Calculations on W3GeSi5 (space group No. 107) with PET-MAD-S 1.6 (machine-learned potential) yield a C44 of 176.5 GPa, a polycrystalline Poisson's ratio ν (Hill average) of 0.164, a longitudinal wave speed c_L in a polycrystal of 6.396 km/s, a polycrystalline shear wave velocity of 4.056 km/s and a θ_D from elastic constants of 556.2 K.
Calculations on AuCu3Sn2Bi2(11-20) surface (space group No. 156) (t_film = 10.7 Å) with r²SCAN yield an avg. NN distance r_NN of 2.615 Å, a film thickness t from the outermost nuclear positions of 8.860 Å and a shortest nearest-neighbor distance of 2.439 Å.
Calculations on the neutral palladium vacancy in a sheet of PdCl2 (supercell of 36 atoms) with HSE yield a CBM depth below vacuum of 6.0 eV.
Calculations on a (110)-oriented slab of Mn2FeGa (approximately 8 Å thick, with Al on the outermost Ga sites) with GGA-PBEsol (remark: doubtful: the cells may be in different spin or electronic states, so their differences needn't come from the stated change) yield a magnetic moment of 0.5 μB/atom.